PbSi₄C₇ (P-6, No. 174) by PBE+D3(BJ) (remark: doubtful: the gap is so narrow that the bands may be inverted) → orientationally averaged effective hole mass (harmonic average) 0.103 mₑ